Simulation summary

Task: estimate the an independent-particle absorption spectrum (r2SCAN, shifted to HSE06's gap) result for monoclinic Rb3CuO2 (rubidium copper oxide) (P21/c) (gap: HSE06, wavelength: 589, thickness: 500).
Answer: computed optical absorption edge minus bandgap 0.57 eV, real part of the complex refractive index at 589 nm 1.82 and optical birefringence at 589 nm 0.024